* NiO4W (Cmcm): r2SCAN+U calculated band gap 4.05 eV; vs experiment: NiO4W (wolframite, P2/c): band gap 2.97 eV
* Cl3GaSi (P2/m): HSE calculated band gap 1.78 eV
* CsHfTe3 (P6_3/mmc): r²SCAN calculated band gap 0.00 eV
* Na2Zn6O7 (C2/m): HSE calculated band gap 2.40 eV
* BiLuO3 (Pna2_1): HSE calculated band gap 4.28 eV
* matlockite-type BrFSr: DD-r2SCANH with spin-orbit coupling calculated band gap 7.96 eV
* GeO4Si (P-42_1m): r2SCANh calculated band gap 6.18 eV
* As3Be3LiNa2 (R3m): HSE calculated band gap 1.08 eV